Compound; Symmetry; Method; Result
FeTcF7; P-1; r2SCAN+U; energy above the convex hull of competing phases 75 meV atom⁻¹
Li2IrO4; P2/c; r2SCAN meta-GGA; energy above the convex hull of competing phases 23 meV atom⁻¹
LiAg2TaTe4; I222; r2SCAN+rVV10; energy above the convex hull of competing phases 54 meV atom⁻¹
MgV3O4 (magnesium vanadium oxide); R3m, rhombohedral; r2SCAN+U; energy above the convex hull of competing phases 29 meV atom⁻¹
LiMnRuCl6 (lithium manganese ruthenium chloride); P312, trigonal; r2SCAN+U+rVV10; energy above the convex hull of competing phases 4 meV atom⁻¹
CdAlPS; Pmn21, orthorhombic; r2SCANh; energy above the convex hull of competing phases -10 meV atom⁻¹
As; Pm-3m, cubic; DFT (PBE); energy above the convex hull of competing phases 117 meV atom⁻¹
Na-La-Bi compound Na3LaBi2; P-3m1, trigonal; r2SCAN+rVV10; energy above the convex hull of competing phases 33 meV atom⁻¹
BeBCN3; P21; r2SCAN meta-GGA; energy above the convex hull of competing phases 40 meV atom⁻¹
Mg-Ir-Pt compound Mg5Ir2Pt; P4/nmm, tetragonal; r2SCAN meta-GGA; "energy above the convex hull of competing phases 21 meV atom⁻¹; electronic DOS g(EF) 0.26 per eV per atom"
LuHf2TaO8 (lutetium hafnium tantalum oxide); Cmc21, orthorhombic; r2SCAN meta-GGA; energy above the convex hull of competing phases 38 meV atom⁻¹
BaAl2S4 (barium aluminum sulfide); Ama2, orthorhombic; r2SCAN+rVV10; energy above the convex hull of competing phases 14 meV atom⁻¹
Na3BiO4 (sodium bismuth oxide); C2/m, monoclinic; r2SCAN meta-GGA; energy above the convex hull of competing phases 17 meV atom⁻¹
La3WN5 (lanthanum tungsten nitride); I4/mcm, tetragonal; r2SCAN meta-GGA; energy above the convex hull of competing phases -4 meV atom⁻¹
KP4N7; Pnma, orthorhombic; r2SCAN meta-GGA; energy above the convex hull of competing phases -33 meV atom⁻¹
Cs2Mn7As4Te2; Pmm2; r2SCAN+rVV10; energy above the convex hull of competing phases 20 meV atom⁻¹
CaBeO2 (calcium beryllium oxide); P3121, trigonal; r2SCAN meta-GGA; energy above the convex hull of competing phases 33 meV atom⁻¹
Na2CaCu3O6 (sodium calcium copper oxide); P-1, triclinic; r2SCAN meta-GGA; energy above the convex hull of competing phases 19 meV atom⁻¹
Cr2OSe2; I4/mmm, tetragonal; r2SCAN+rVV10; energy above the convex hull of competing phases 117 meV atom⁻¹
BeP2O6; P61, hexagonal; r2SCAN+rVV10; energy above the convex hull of competing phases 44 meV atom⁻¹
Li3Si (lithium silicide); Cmmm, orthorhombic; DFT (PBE); energy above the convex hull of competing phases 40 meV atom⁻¹
Na3ScZrSe5 (sodium scandium zirconium selenide); Cm, monoclinic; vdW-DF3-opt2; energy above the convex hull of competing phases 30 meV atom⁻¹
RuV2O6 (ruthenium vanadium oxide); P42/mnm, tetragonal; r2SCAN meta-GGA; energy above the convex hull of competing phases 14 meV atom⁻¹
CsSi (cesium silicide); C2/c, monoclinic; r2SCAN+rVV10; energy above the convex hull of competing phases 10 meV atom⁻¹